Computed values

DFT-r2SCAN predicts that NpMgPd6 [P4/mmm] has an average QTAIM atomic volume of Np of 17.3 Å3, an average QTAIM atomic volume of Mg of 5.6 Å3 and an average QTAIM atomic volume of Pd of 18.0 Å3.
DFT-r2SCAN gives TiMo [Cmmm] a magnitude of e²qQ/h at the Mo site of 5.32 MHz and a maximum molybdenum nuclear quadrupole resonance (NQR) frequency of 1.47 MHz.
r2SCAN+U predicts that BaCo3(CO3)4 [R3] has an average QTAIM atomic volume of Ba of 21.6 Å3, an average QTAIM atomic volume of Co of 9.5 Å3, an average QTAIM atomic volume of C of 3.1 Å3 and an average QTAIM atomic volume of O of 13.2 Å3.
GW (G₀W₀@r2SCAN) gives YPS [Pnma] a computed band gap of 0.95 eV.
DFT-r2SCAN gives Pa2S3 [Pnma] a plasma energy ħω_p of 0.77 eV, a root-mean-square Fermi velocity of 1.14 ×10⁵ m/s, a ρλ of 105 ×10⁻¹⁶ Ω m², a smallest principal plasma frequency of 0.55 eV, a largest intraband plasma frequency of 1.01 eV and a ρλ product along the best axis of 64.1 ×10⁻¹⁶ Ω m².
r2SCAN+rVV10 predicts that La4SnAs2 [I-42d] has a ρλ figure of merit along the worst transport axis of 36.5 ×10⁻¹⁶ Ω m² and a spin polarization of the current of 0.0 %.
DFT-r2SCAN predicts that CaGd2S2F4 [I4/mmm] has a V/N of 15.7 Å³/atom.
DFT-r2SCAN gives Zr4Co3Rh [Pm] a net magnetic moment μ of 0.02 μB per atom.
DFT-r2SCAN predicts that Na2Ba6Cr2Ru2O17 [P63/mmc] has a shear modulus of 40.1 GPa, an E of 103 GPa, a Poisson's coefficient ν of 0.28, a mass density of 5.50 g cm⁻³, a modulus of hydrostatic compression of 79.6 GPa and a universal elastic anisotropy (AU) of 0.16.
DFT-r2SCAN predicts that Mg6Pt2Ga [Immm] has an average partial charge on magnesium by Bader partitioning of 1.45 e, an average partial charge on platinum by Bader partitioning of -3.32 e and an average partial charge on gallium by Bader partitioning of -2.04 e.
r2SCAN+U+rVV10 predicts that NaTl2VCl6 [C2/m] has a formation energy relative to the convex hull of 19 meV atom⁻¹, a mass density of 4.29 g cm⁻³ and a formation energy per atom including spin-orbit coupling of -1.451 eV/atom.
r2SCAN shifted to the HSE06 gap predicts that BiAlO3 [P4mm] has a n⊥c (λ = 589 nm) of 2.40 and a refractive index nc at 589 nm of 2.20.
DFT-r2SCAN gives HfZr3Ge2 [Fmm2] a plasma energy ħω_p of 3.63 eV, a root-mean-square Fermi velocity of 4.71 ×10⁵ m/s, a ρλ of 19.1 ×10⁻¹⁶ Ω m², a smallest principal plasma frequency of 2.78 eV, a largest intraband plasma frequency of 4.88 eV and a ρλ product along the best axis of 11.3 ×10⁻¹⁶ Ω m².
DFT-r2SCAN predicts that Ti2Fe2Rh2GaAl [P-4m2] has a formation energy relative to the convex hull of 30 meV atom⁻¹, an atomization energy per atom of 5.16 eV/atom and a mass density of 8.14 g cm⁻³.
r2SCAN+U shifted to the HSE06 gap gives Sr2EuFeO5 [Fmmm] a refractive index in the long-wavelength limit of 2.11, a high-frequency relative permittivity of 4.44, a real part of the complex refractive index at 589 nm of 2.47, an optical birefringence (λ → ∞) of 0.129, a birefringence value (Δn) at λ = 589 nm of 0.478 and an absorption threshold for vertical transitions at α = 1 μm⁻¹ of 2.20 eV.
DFT-r2SCAN gives Th2Co2Au [Cmmm] a N(EF) with SOC of 0.90 per eV per atom.